Calculated properties

Cd4GeSiO8 (P2/m, #10) | r2SCAN | Ge-site bond length averaged over the 6 nearest neighbours 1.931 angstrom
CdGeZn2O4 (P2/m, #10) | r2SCAN | Ge-site bond length averaged over the 6 nearest neighbours 2.345 angstrom
Sr2GeS3 (C2/c, #15) | HSE06 | Ge-site bond length averaged over the 6 nearest neighbours 2.910 angstrom
Ge6SnS3Se4 (Cm, #8) | PBEsol | Ge-site bond length averaged over the 6 nearest neighbours 2.779 angstrom